formula & space group & method & result \\
\hline
HgTi$_2$ & I4/mmm, #139 & HSE06 & lowest optical-branch frequency at the BZ center (negative for an imaginary mode) 90.16 cm^-1 \\
TaPd6Al & P4/mmm & r2SCAN+D3(BJ) & DOS near E$_F$ (about ±0.2 eV) 0.137 states/eV per atom \\